Computed values

an extra Y atom in hydrogenated amorphous silicon nitride (SiN:H) with 20% H (charge +2, Fermi level at mid-gap, mean over cells' lowest sites) was studied in PBEsol on r2SCAN geometries (remark: not checked against measurements; the glass is a bond-switching model; charge or spin leaves the guest in some cells), where its formation energy in the Y-rich limit (bulk Y reference) equals -0.19 eV and its solution energy referenced to the isolated Y atom equals -4.80 eV. Within PBEsol on r2SCAN geometries, W on Ta's site in Ta [Im-3m] (remark: not checked against measurements) is found to have a W defect formation energy (reference: elemental bulk W) of -0.17 eV. Within optB86b-vdW on r2SCAN geometries, Pt on Ni's site in NiSi [Pnma] (rich limits set by the pure elements or spontaneous vacancies, ignoring other compounds) (remark: not checked against measurements) is found to have a solution energy of Pt under Ni-rich conditions, relative to bulk Pt of -0.17 eV and a solution energy of Pt under Si-rich conditions, relative to bulk Pt of -1.15 eV. an extra Ru atom in amorphous Nb2O5 (charge +4, Fermi level at mid-gap, mean over cells' lowest sites) was studied in HSE06 on r2SCAN geometries (remark: not checked against measurements; a learned potential made the glass; the glass settled further in some cells), where its solution energy referenced to the isolated Ru atom equals -6.46 eV. an added copper atom in amorphous SiO$_{2}$ with OH/Si = 1/6 (charge state q = +2, electron chemical potential at midgap, average over the cells' most stable sites) was studied in PBEsol on r2SCAN geometries (remark: not checked against measurements; the glass is a bond-switching model), where its formation energy in the Cu-rich limit (bulk Cu reference) equals 4.49 eV and its solution energy referenced to the isolated Cu atom equals 0.41 eV. an extra Cu atom in amorphous HfAl2O5 (charge -1, Fermi level at mid-gap, mean over cells' lowest sites) was studied in DD-PBE0 on r2SCAN geometries (remark: not checked against measurements; a learned potential made the glass; the glass settled further in some cells), where its solution energy referenced to the isolated Cu atom equals 0.60 eV. Ga incorporated on the Ti sublattice in TiAl$_{3}$ [I4/mmm, #139] was studied in DFT-r2SCAN (remark: not checked against measurements), where its heat of solution of gallium (references: bulk Ga and bulk Ti) equals 2.68 eV. Within PBE0-D3(BJ) on r2SCAN+rVV10 geometries, one H2 molecule in Si$_{27}$C$_{18}$O$_{45}$H$_{54}$ supercell representing low-k OSG (SiCOH) with 2 terminal methyls per 3 Si (at the minimum-energy site of one simulation cell, centre 3.07 Å from the closest atom of the guest-free glass, closest contact H···O = 2.88 Å) (remark: not checked against measurements; the glass is a bond-switching model) is found to have a solution energy E$_{sol}$ (gas-phase reference, negative = bound) of -0.13 eV. Within DD-PBE0 on r2SCAN geometries, interstitial Ru in amorphous Hf$_{2}$Si$_{2}$O$_{5}$N$_{2}$ (charge state q = +3, electron chemical potential at midgap, average over the cells' most stable sites) (remark: not checked against measurements; a learned potential made the glass) is found to have a solution energy referenced to the isolated Ru atom of -1.99 eV. Sn on Si's site in MoSi2 [I4/mmm] was studied in DFT-r2SCAN (remark: not checked against measurements; may not be converged with the cell's size), where its heat of solution of tin (references: bulk Sn and bulk Si) equals 2.01 eV. one Cu interstitial in porous carbon-doped oxide (SiCOH) with a methyl-to-Si ratio of 2/3 (charge state q = +2, electron chemical potential at midgap, average over the cells' most stable sites) was studied in DD-PBE0 on r2SCAN geometries (remark: not checked against measurements; the glass is a bond-switching model), where its solution energy referenced to the isolated Cu atom equals 0.24 eV. W incorporated on the Cu sublattice in CuAl$_{2}$ [I4/mcm, #140] was studied in optB86b-vdW on r2SCAN geometries (remark: not checked against measurements), where its heat of solution of tungsten (references: bulk W and bulk Cu) equals 1.67 eV. Within HSE06 on r2SCAN geometries, Mg interstitial in amorphous SiBCN with an H content of 8% (charge state q = +2, electron chemical potential at midgap, average over the cells' most stable sites) (remark: not checked against measurements; the glass is a bond-switching model; the guest binds to a flaw of the glass in some cells; the glass settled further in some cells) is found to have a solution energy referenced to the isolated Mg atom of -2.58 eV. Within PBE0-D3(BJ) on r2SCAN+rVV10 geometries, one Xe atom in low-density a-SiO$_{2}$ (at the minimum-energy site of one simulation cell, centre 3.75 Å from the closest atom of the guest-free glass, closest contact Xe···O = 3.76 Å) (remark: not checked against measurements; the glass is a bond-switching model) is found to have a solution energy E$_{sol}$ (gas-phase reference, negative = bound) of -0.37 eV. Cu incorporated on the N sublattice in TiAlN$_{2}$ [I4$_{1}$/amd, #141] (ordered alloy) was studied in DFT-r2SCAN (remark: not checked against measurements), where its Cu impurity formation energy, referenced to bulk Cu and N$_{2}$ equals 8.54 eV. Within PBEsol on r2SCAN geometries, Mg on Si's site in TaSi2 [P6222] (remark: not checked against measurements) is found to have a heat of solution of magnesium (references: bulk Mg and bulk Si) of 1.50 eV.